| Formula | Space group | Theory | Remark | Energy of formation [eV per atom] | expt. |
|---|---|---|---|---|---|
| AsBiSeTe2 | P2/m, no. 10 | r²SCAN+D3(BJ) | - | -0.16 | - |
| AlPtRuZn | F-43m, no. 216 | vdW-DF | - | -0.63 | - |
| Rb3NaCuI5 | Imm2 | r²SCAN | - | -1.43 | - |
| Hf2Si | I4/mcm, no. 140 | HSE06 | - | -0.81 | formation enthalpy = -190 kJ/mol (298 K) |
| NbRh | P21/m, no. 11 | r²SCAN+SOC | - | -0.45 | - |
| Ga5AlAs4Sb2 | Pmm2 | MACE-MPA-0 (machine-learned potential) | - | -0.29 | - |
| Hg2Mg4S3Te3 | P1, no. 1 | r²SCAN | - | -0.93 | - |
| Ru3Rh2Pt | P3m1 | SevenNet-l3i5 (machine-learned potential) | - | 0.06 | - |
| Au3InPd2 | P-6m2, no. 187 | optB88-vdW | - | -0.11 | - |
| AlAs2Ga | Pmm2, no. 25 | GGA-PBEsol | - | -0.37 | - |
| AgLiNaSb | F-43m, no. 216 | HSE06 | doubtful: it includes the strain energy of another functional's geometry | -0.45 | - |
| La2MnCoSi6 | Amm2 | BLYP | doubtful: it includes the strain energy of another functional's geometry | -0.37 | - |
| AlCuLa | P4/nmm, no. 129 | GGA-PBEsol | - | -0.32 | - |
| Mg2NbO6Sc | Fm-3m, no. 225 | GGA-PBEsol | - | -2.48 | - |
| As4Ga5In2P3 | R3m, no. 160 | PET-OMat-S (machine-learned potential) | - | -0.31 | - |
| Hf2Sn | I4/mmm, no. 139 | rSCAN | doubtful: it includes the strain energy of another functional's geometry | -0.34 | - |
| KSSeY | R3m, no. 160 | WC | - | -1.87 | - |
| BaIn2 | P63/mmc | GGA-PBEsol | - | -0.52 | - |
| SrBeSbH | P3m1 | HSE06 | doubtful: it includes the strain energy of another functional's geometry | -0.69 | - |
| AuCuMgY | F-43m, no. 216 | LDA | - | -0.50 | - |
| Al9Mo2Nb | Fmmm, no. 69 | SCAN | - | -0.36 | - |
| Cu2MgS4Sn | P-42m, no. 111 | LAK | doubtful: it includes the strain energy of another functional's geometry | -0.81 | - |
| SrHg2Si2 | I4/mmm | GGA-PBEsol | - | -0.15 | - |
| Bi3La3LuSb3Y2 | Cm, no. 8 | mBEEF | doubtful: it includes the strain energy of another functional's geometry | -1.19 | - |